DFT results

W$_2$CuSrO$_8$ (space group P$\bar{1}$) by r2SCAN+U -> first-neighbor distance r(W–O) 1.75 angstrom, first-neighbor distance r(Cu–O) 1.90 angstrom, first-neighbor distance r(Sr–O) 2.44 angstrom
TiAg$_3$NaS$_4$ (space group P$\bar{4}$3m) by r2SCAN -> first-neighbor distance r(Ti–S) 2.32 angstrom, first-neighbor distance r(Ag–S) 2.53 angstrom, first-neighbor distance r(Na–S) 2.90 angstrom
V7Ru (space group Im-3m) by r2SCAN -> first-neighbor distance r(V–Ru) 2.58 angstrom, distance between nearest vanadium atoms 2.58 angstrom
Al$_4$GaCo$_2$Zr (space group I4/mmm) by r2SCAN -> first-neighbor distance r(Co–Al) 2.37 angstrom, first-neighbor distance r(Zr–Ga) 2.79 angstrom
NiB2O4 (space group C2/c) by r2SCAN+U -> first-neighbor distance r(B–O) 1.44 angstrom, first-neighbor distance r(Ni–O) 2.04 angstrom
YbAg (space group Pnma) by r2SCAN -> distance between nearest silver atoms 2.88 angstrom, first-neighbor distance r(Yb–Ag) 3.11 angstrom
Sr$_4$PSe$_2$Br (space group P2/m) by r2SCAN+rVV10 -> first-neighbor distance r(Sr–P) 3.02 angstrom, first-neighbor distance r(Sr–Se) 3.04 angstrom, first-neighbor distance r(Sr–Br) 3.17 angstrom
Mo$_4$W$_2$Ta$_2$Ti (space group C2/m) by r2SCAN -> distance between nearest molybdenum atoms 2.68 angstrom, distance between nearest tungsten atoms 2.69 angstrom, first-neighbor distance r(Ti–Mo) 2.75 angstrom, first-neighbor distance r(Ta–Mo) 2.76 angstrom
Ir$_2$VTiCa (space group I$\bar{4}$m2) by r2SCAN -> first-neighbor distance r(Ti–Ir) 2.49 angstrom, first-neighbor distance r(V–Ir) 2.49 angstrom, first-neighbor distance r(Ca–Ir) 3.26 angstrom
K$_2$FrSb (space group Fm$\bar{3}$m) by r2SCAN+rVV10 -> first-neighbor distance r(Fr–K) 3.74 angstrom, first-neighbor distance r(K–Sb) 3.74 angstrom
CuBr$_2$·4H$_2$O (space group P2$_1$/c) by r2SCAN+U+rVV10 -> first-neighbor distance r(O–H) 0.98 angstrom, first-neighbor distance r(Cu–O) 1.97 angstrom, first-neighbor distance r(H–Br) 2.40 angstrom
CuPt$_2$NiSc$_2$ (space group Ibam) by r2SCAN -> first-neighbor distance r(Ni–Pt) 2.56 angstrom, first-neighbor distance r(Pt–Cu) 2.59 angstrom, first-neighbor distance r(Sc–Pt) 2.73 angstrom